First-principles data

gaseous MoCl2Br, name: bromodichloromolybdenum / ωB97M-V//ωB97X-D3(BJ) / energy change of the cation on relaxation from the neutral geometry -0.23 eV / change in anion energy upon geometry optimization from the neutral structure -0.71 eV
gaseous POBr2, name: dibromooxophosphorus / ωB97M-V//ωB97X-D3(BJ) / energy change of the cation on relaxation from the neutral geometry -1.10 eV / change in anion energy upon geometry optimization from the neutral structure -0.91 eV
gaseous TiBr2, name: titanium dibromide / ωB97M-V//ωB97X-D3(BJ) / energy change of the cation on relaxation from the neutral geometry -0.33 eV
gaseous Hmmp, name: 1-methoxy-2-methyl-2-propanol / ωB97M-V//ωB97X-D3(BJ) / energy change of the cation on relaxation from the neutral geometry -1.22 eV
gaseous TiCp(OMe)2, name: (cyclopentadienyl)dimethoxotitanium / ωB97M-V//ωB97X-D3(BJ) / energy change of the cation on relaxation from the neutral geometry -0.23 eV
gaseous CBr2I, name: dibromoiodomethyl radical / ωB97M-V//ωB97X-D3(BJ) / energy change of the cation on relaxation from the neutral geometry -0.22 eV / change in anion energy upon geometry optimization from the neutral structure -1.11 eV
gaseous C2H4, name: ethylene / ωB97M-V//ωB97X-D3(BJ) / energy change of the cation on relaxation from the neutral geometry -0.23 eV
gaseous AlF2, name: aluminium difluoride / ωB97M-V//ωB97X-D3(BJ) / energy change of the cation on relaxation from the neutral geometry -0.90 eV / change in anion energy upon geometry optimization from the neutral structure -0.26 eV
gaseous Mo(allyl), name: (allyl)molybdenum / ωB97M-V//ωB97X-D3(BJ) / energy change of the cation on relaxation from the neutral geometry -0.60 eV
gaseous InH, name: indium monohydride / ωB97M-V//ωB97X-D3(BJ) / energy change of the cation on relaxation from the neutral geometry 0.00 eV / change in anion energy upon geometry optimization from the neutral structure -0.01 eV
gaseous IF7, name: iodine heptafluoride / ωB97M-V//ωB97X-D3(BJ) / cation ΔE_relax (neutral geometry → loosely bound fragments) -2.30 eV / change in anion energy upon geometry optimization from the neutral structure -1.12 eV
gaseous IrF3Cl, name: chlorotrifluoroiridium / ωB97M-V//ωB97X-D3(BJ) (remark: a ground state's spin is unsure) / energy change of the cation on relaxation from the neutral geometry -0.41 eV
gaseous PEt, name: ethylphosphorus / ωB97M-V//ωB97X-D3(BJ) / energy change of the cation on relaxation from the neutral geometry -0.72 eV / change in anion energy upon geometry optimization from the neutral structure -0.04 eV
gaseous CH2I2, name: diiodomethane / ωB97M-V//ωB97X-D3(BJ) / energy of the rearranged cation relative to the cation at the neutral geometry -0.33 eV / energy change on geometry relaxation after vertical electron attachment to the neutral (anion breaks into loosely associated fragments) -0.92 eV
gaseous TiH2Cl2, name: dichlorodihydridotitanium / ωB97M-V//ωB97X-D3(BJ) / energy of the rearranged cation relative to the cation at the neutral geometry -4.00 eV / change in anion energy upon geometry optimization from the neutral structure -0.37 eV
gaseous ZnCl(OMe), name: chloro(methoxo)zinc / ωB97M-V//ωB97X-D3(BJ) / energy change of the cation on relaxation from the neutral geometry -0.31 eV
gaseous SiH3(hfac), name: (hexafluoroacetylacetonato)silane / ωB97M-V//ωB97X-D3(BJ) / cation ΔE_relax (neutral geometry → loosely bound fragments) -1.08 eV / change in anion energy upon geometry optimization from the neutral structure -0.82 eV
gaseous SnHBr3, name: tribromohydridotin / ωB97M-V//ωB97X-D3(BJ) / energy change of the cation on relaxation from the neutral geometry -0.81 eV / change in anion energy upon geometry optimization from the neutral structure -1.28 eV
gaseous BCl2(acac), name: (acetylacetonato)dichloroborane / ωB97M-V//ωB97X-D3(BJ) / energy change of the cation on relaxation from the neutral geometry -0.56 eV / change in anion energy upon geometry optimization from the neutral structure -0.35 eV
gaseous Mg(allyl), name: (allyl)magnesium / ωB97M-V//ωB97X-D3(BJ) / energy change of the cation on relaxation from the neutral geometry -0.20 eV / change in anion energy upon geometry optimization from the neutral structure -0.16 eV
gaseous AlMe3(C2H4), name: (ethylene)trimethylaluminium / ωB97M-V//ωB97X-D3(BJ) / energy change of the cation on relaxation from the neutral geometry -0.94 eV
gaseous InH2(hmds), name: (bis(trimethylsilyl)amido)dihydridoindium / ωB97M-V//ωB97X-D3(BJ) / energy change of the cation on relaxation from the neutral geometry -0.61 eV
gaseous Zn(NMe2), name: (dimethylamido)zinc / ωB97M-V//ωB97X-D3(BJ) / energy change of the cation on relaxation from the neutral geometry -0.23 eV / change in anion energy upon geometry optimization from the neutral structure -0.14 eV
gaseous GeBr3I, name: tribromoiodogermane / ωB97M-V//ωB97X-D3(BJ) / energy change of the cation on relaxation from the neutral geometry -0.46 eV / change in anion energy upon geometry optimization from the neutral structure -0.95 eV
gaseous Ir(MeCp)(cod), name: (1,5-cyclooctadiene)(methylcyclopentadienyl)iridium / ωB97M-V//ωB97X-D3(BJ) / energy change of the cation on relaxation from the neutral geometry -0.57 eV
gaseous NMe2Pr, name: N,N-dimethylpropylamine / ωB97M-V//ωB97X-D3(BJ) / energy change of the cation on relaxation from the neutral geometry -0.71 eV
gaseous Zr(vinyl)Cl3, name: trichloro(vinyl)zirconium / ωB97M-V//ωB97X-D3(BJ) / energy change of the cation on relaxation from the neutral geometry -1.11 eV / change in anion energy upon geometry optimization from the neutral structure -0.61 eV
gaseous AlMe(OAc), name: (acetato)(methyl)aluminium / ωB97M-V//ωB97X-D3(BJ) / energy change of the cation on relaxation from the neutral geometry -1.11 eV / change in anion energy upon geometry optimization from the neutral structure -0.43 eV
gaseous SiMe2(NHSiMe3), name: dimethyl(trimethylsilylamido)silicon / ωB97M-V//ωB97X-D3(BJ) / energy change of the cation on relaxation from the neutral geometry -1.23 eV / change in anion energy upon geometry optimization from the neutral structure -0.78 eV
gaseous GeH2Me2, name: dimethylgermane / ωB97M-V//ωB97X-D3(BJ) / energy change of the cation on relaxation from the neutral geometry -1.02 eV
gaseous TaClBr4, name: tetrabromochlorotantalum / ωB97M-V//ωB97X-D3(BJ) / energy of the rearranged cation relative to the cation at the neutral geometry -0.97 eV / change in anion energy upon geometry optimization from the neutral structure -0.32 eV
gaseous LaCl2(NMe2), name: dichloro(dimethylamido)lanthanum / ωB97M-V//ωB97X-D3(BJ) / energy change of the cation on relaxation from the neutral geometry -0.75 eV / change in anion energy upon geometry optimization from the neutral structure -0.08 eV